Computed values

Calculations on FeRh2Ga3 (space group P4/mmm) with DFT-PBEsol yield a lowest optical-branch frequency at the BZ center (negative for an imaginary mode) of 91.71 cm-1.
Calculations on C2H6N4Se2 (space group P21/c) (at 4.5 GPa) with PET-MAD-S 1.6+D3(BJ) (machine-learned potential) (remark: doubtful: it relaxed to a cell whose proportions differ from the given one's by over 8%) yield a lowest optical-branch frequency at the BZ center (negative for an imaginary mode) of 72.63 cm-1.
With DFT-PBEsol, we obtain for sodium hexafluoroantimonate(V) (space group Fm3̄m) a lowest optical-branch frequency at the BZ center (negative for an imaginary mode) of -26.26 cm-1, an average ε∞ of 1.744, a mean long-wavelength refractive index of 1.321 and a ne − no of 0.000.
With SevenNet-0 (machine-learned potential), we obtain for YInCO (space group R-3m) a lowest optical-branch frequency at the BZ center (negative for an imaginary mode) of 45.57 cm-1.
With DFT-r2SCAN, we obtain for nickeline (nickel arsenide) (space group P6₃/mmc) (under biaxial strain of +2.25% in the (0001) plane, other dimensions fixed) a lowest optical-branch frequency at the BZ center (negative for an imaginary mode) of 84.41 cm-1.
With vdW-DF2, we obtain for SnHfS₃Se (space group Pm) (remark: doubtful: this method may have relaxed the cell to another structure than the given one) a lowest optical-branch frequency at the BZ center (negative for an imaginary mode) of 49.58 cm-1.
With MACE-MPA-0 (machine-learned potential), we obtain for Pd₃NiTe₆ (space group R3m) a lowest optical-branch frequency at the BZ center (negative for an imaginary mode) of 16.69 cm-1.
With SevenNet-l3i5 (machine-learned potential), we obtain for Co3CuInSb (space group P3m1) a lowest optical-branch frequency at the BZ center (negative for an imaginary mode) of 70.50 cm-1.
With SevenNet-l3i5 (machine-learned potential), we obtain for MnAg3 (space group Pm-3m) (remark: not the ground state) a lowest optical-branch frequency at the BZ center (negative for an imaginary mode) of 89.38 cm-1.
Calculations on SnLu₂Se (space group R3̄m) with PET-OMat-S (machine-learned potential) yield a lowest optical-branch frequency at the BZ center (negative for an imaginary mode) of 80.09 cm-1.
Calculations on Ti₂Sr₂Sb₂OF₂ (space group I4/mmm) with DFT-PBEsol yield a lowest optical-branch frequency at the BZ center (negative for an imaginary mode) of 77.76 cm-1.
Calculations on AlRhRuTi (space group F4̄3m) with DFT (LDA) yield a lowest optical-branch frequency at the BZ center (negative for an imaginary mode) of 240.4 cm-1.
With PET-OMat-S (machine-learned potential), we obtain for Al₂NiIr₂MnHf₂ (space group P4̄m2) a lowest optical-branch frequency at the BZ center (negative for an imaginary mode) of 90.42 cm-1.
Calculations on PbHgNaSb (space group F4̄3m) with MACE-MPA-0 (machine-learned potential) yield a lowest optical-branch frequency at the BZ center (negative for an imaginary mode) of 50.19 cm-1.
Calculations on MnGe₄Te₅ (space group I4) with N12 (remark: not the ground state) yield a lowest optical-branch frequency at the BZ center (negative for an imaginary mode) of -25.06 cm-1.
Calculations on GaAg₅As (space group P4/mmm) with PET-OMat-S (machine-learned potential) yield a lowest optical-branch frequency at the BZ center (negative for an imaginary mode) of 46.76 cm-1.